{"compound": "Pt₂Ba₄Br", "space_group": "R3̄m", "method": "r2SCAN+rVV10", "wavelength (dip in reflectance) [nm]": 530, "reflectance (dip in reflectance) [%]": 13}
{"compound": "GaRuCrTi", "space_group": "F4̄3m", "method": "r²SCAN", "wavelength (dip in reflectance) [nm]": 530, "reflectance (dip in reflectance) [%]": 48}
{"compound": "Ba₂TeSe₃", "space_group": "Immm", "method": "r2SCAN+rVV10", "wavelength (dip in reflectance) [nm]": 440, "reflectance (dip in reflectance) [%]": 27}
{"compound": "In₂Li₇", "space_group": "P3̄m1", "method": "r²SCAN", "wavelength (dip in reflectance) [nm]": 450, "reflectance (dip in reflectance) [%]": 28}
{"compound": "Al₂Cu₅Ni", "space_group": "Pbam", "method": "r²SCAN", "wavelength (dip in reflectance) [nm]": 480, "reflectance (dip in reflectance) [%]": 46}
{"compound": "La3Ag2Sn4", "space_group": "C2/m", "method": "r²SCAN", "wavelength (dip in reflectance) [nm]": 450, "reflectance (dip in reflectance) [%]": 44}
{"compound": "Ga₄PtIr", "space_group": "I4₁/amd", "method": "r²SCAN", "wavelength (dip in reflectance) [nm]": 430, "reflectance (dip in reflectance) [%]": 39}
{"compound": "CuPdSc", "space_group": "I4mm", "method": "r²SCAN", "wavelength (dip in reflectance) [nm]": 640, "reflectance (dip in reflectance) [%]": 31}
{"compound": "Zr2Rh3In", "space_group": "P-3m1", "method": "r²SCAN", "wavelength (dip in reflectance) [nm]": 670, "reflectance (dip in reflectance) [%]": 40}
{"compound": "ZnY₂B₂", "space_group": "Cmmm", "method": "r²SCAN", "wavelength (dip in reflectance) [nm]": 670, "reflectance (dip in reflectance) [%]": 39}
{"compound": "Sn₂Ir", "space_group": "Cmce", "method": "r²SCAN", "wavelength (dip in reflectance) [nm]": 580, "reflectance (dip in reflectance) [%]": 40}
{"compound": "ZnPt₆Ta", "space_group": "P4/mmm", "method": "r²SCAN", "wavelength (dip in reflectance) [nm]": 620, "reflectance (dip in reflectance) [%]": 56}
{"compound": "ZnMoTa₂", "space_group": "P4/mmm", "method": "r²SCAN", "wavelength (dip in reflectance) [nm]": 470, "reflectance (dip in reflectance) [%]": 51}
{"compound": "Al₅W", "space_group": "R3̄c", "method": "r²SCAN", "wavelength (dip in reflectance) [nm]": 430, "reflectance (dip in reflectance) [%]": 52}
{"compound": "SnCuTe₂", "space_group": "P2/m", "method": "r2SCAN+rVV10", "wavelength (dip in reflectance) [nm]": 720, "reflectance (dip in reflectance) [%]": 42}
{"compound": "PtSi", "space_group": "P4/nmm", "method": "r²SCAN", "wavelength (dip in reflectance) [nm]": 450, "reflectance (dip in reflectance) [%]": 43}
{"compound": "MgPdCuAl", "space_group": "F-43m", "method": "r²SCAN", "wavelength (dip in reflectance) [nm]": 520, "reflectance (dip in reflectance) [%]": 27}
{"compound": "Ca2ScMgO", "space_group": "P4/mmm", "method": "r²SCAN", "wavelength (dip in reflectance) [nm]": 450, "reflectance (dip in reflectance) [%]": 36}
{"compound": "BaAgAuBi2", "space_group": "P21/m", "method": "r2SCAN+rVV10", "wavelength (dip in reflectance) [nm]": 550, "reflectance (dip in reflectance) [%]": 45}
{"compound": "Sr2Ir4GaSi3", "space_group": "P-4m2", "method": "r²SCAN", "wavelength (dip in reflectance) [nm]": 520, "reflectance (dip in reflectance) [%]": 48}
{"compound": "In₅CoHf", "space_group": "P4/mmm", "method": "r²SCAN", "wavelength (dip in reflectance) [nm]": 650, "reflectance (dip in reflectance) [%]": 51}
{"compound": "In₈Sr₃", "space_group": "Immm", "method": "r²SCAN", "wavelength (dip in reflectance) [nm]": 550, "reflectance (dip in reflectance) [%]": 55}
{"compound": "Ag5Au3", "space_group": "I-4m2", "method": "r²SCAN", "wavelength (dip in reflectance) [nm]": 420, "reflectance (dip in reflectance) [%]": 32}
{"compound": "Zn₃Zr₃C", "space_group": "Fd3̄m", "method": "r²SCAN", "wavelength (dip in reflectance) [nm]": 440, "reflectance (dip in reflectance) [%]": 39}